Computed values

compound & space group & case & measured & functional & result \\
\hline
Be(BH₄)H & I2₁2₁2₁, orthorhombic & - & - & DFT (PBE) & D_calc 0.67 g/cc; cohesive energy per atom 3.13 eV per atom \\
calcium metaborate & C2/c, monoclinic & - & CaB2O4 (orthorhombic, Pbcn): formation enthalpy -2031 kJ/mol & r²SCAN+rVV10 & E_form -2.95 eV per atom \\
CeEuAl₂O₆ (cerium europium aluminum oxide) & Fm-3m, cubic & - & - & DFT (PBE) & bulk modulus 191 GPa \\
BeAl2VO6 & Pna21 & - & - & r²SCAN+U & calculated electronic band gap 1.48 eV \\
Ba₃Cd₂Sb₂Te₂ & P-3m1, trigonal & - & - & r²SCAN+rVV10 & calculated electronic band gap 0.47 eV \\
Fe₂Si₃ (iron silicide) & P-4c2, tetragonal & - & - & a learned potential, on a structure that the potential relaxed and DFT didn't & MLIP-relaxed volume (no DFT relaxation) 11.83 Å³ per atom; formation energy from a machine-learning potential on its own relaxed structure without DFT relaxation -0.292 eV per atom; machine-learned force field energy above the hull of competing phases (MLFF-optimised geometry, not optimised by DFT) 63 meV/atom \\
AgRuO₃ (silver ruthenium oxide) & Pnma, orthorhombic & - & - & DFT (r2SCAN) & net magnetic moment μ 0.00 μ_B/atom \\
barium fluorotitanate & R-3m, rhombohedral & - & - & r²SCAN+rVV10 & D_calc 4.43 g/cc; E_hull (compound itself excluded from the hull) -99 meV/atom; cohesive energy per atom 5.57 eV per atom \\
Li₂MnO₂F & C2/m, monoclinic & - & - & r²SCAN+U & D_calc 3.73 g/cc; E_hull (compound itself excluded from the hull) 20 meV/atom \\
orthorhombic Li₃Co₂SbO₆ & - & - & - & r²SCAN+U & E_form -1.83 eV per atom \\
Hg₇Al₂Br₈ (mercury aluminum bromide) & P-1, triclinic & - & - & r²SCAN+D4 & E_form -0.71 eV per atom \\
Rb₂Mg(TeO₃)₂ & R-3m, rhombohedral & - & - & r²SCAN+rVV10 & D_calc 4.77 g/cc; E_hull (compound itself excluded from the hull) 21 meV/atom; cohesive energy per atom 4.10 eV per atom \\
LuMn₆Ga₂Sn₄ intermetallic & P6/mmm, hexagonal & - & - & DFT (r2SCAN) & D_calc 7.98 g/cc; E_hull (compound itself excluded from the hull) 4 meV/atom; cohesive energy per atom 3.48 eV per atom; electronic density of states at the Fermi level N(EF) 0.59 per eV per atom \\
CsCaBr2Cl & I4/mmm & - & - & r²SCAN+rVV10 & E_form -2.40 eV per atom \\
CoAuF₈ (cobalt gold fluoride) & C2/m, monoclinic & - & - & r²SCAN+U & D_calc 5.17 g/cc; E_hull (compound itself excluded from the hull) 16 meV/atom \\
P₆S₁₉ & P1, triclinic & - & - & r²SCAN+D4 & V/N 26.7 Å³ per atom \\
Li2AlCrS4 & P-3m1 & - & - & DFT (PBE) & D_calc 2.89 g/cc; E_hull (compound itself excluded from the hull) 32 meV/atom; cohesive energy per atom 4.00 eV per atom \\
Na₃AcO₃ (sodium actinium oxide) & Pm-3m, cubic & - & - & DFT (r2SCAN) & net magnetic moment μ 0.00 μ_B/atom \\
BaSc₂F₈ (barium scandium fluoride) & Fm-3m, cubic & temperature: 300 & - & PET-OMAD, anharmonic (SCPH), static frequency at 300 K, on a structure that the potential relaxed and DFT didn't & static frequency of the lowest Γ-point optical phonon at room temperature from SCPH with a machine-learned potential -9 cm⁻¹ \\
KCaAs (potassium calcium arsenide) & P4/nmm, tetragonal & - & - & hybrid DFT (HSE06) & calculated Eg^dir 2.21 eV; D_calc 2.54 g/cc; E_hull (compound itself excluded from the hull) -81 meV/atom \\
RbAg₃S₂ (rubidium silver sulfide) & C2/m, monoclinic & - & - & DFT (r2SCAN) & calculated electronic band gap 0.58 eV \\
Co₂Mn₃F₁₀ (cobalt manganese fluoride) & C2/m, monoclinic & element: Mn & - & r²SCAN+U+V (U and V by linear response) & r2SCAN+U+V max. site moment 4.29 μ_B \\
LuHfNi₂P₂ (lutetium hafnium nickel phosphide) & P6₃/mmc, hexagonal & - & - & DFT (r2SCAN) & D_calc 9.77 g/cc; E_hull (compound itself excluded from the hull) -19 meV/atom; cohesive energy per atom 5.71 eV per atom; electronic density of states at the Fermi level N(EF) 0.27 per eV per atom \\
ReIr intermetallic & Pmma, orthorhombic & - & - & DFT (r2SCAN) & calculated electronic band gap 0.00 eV \\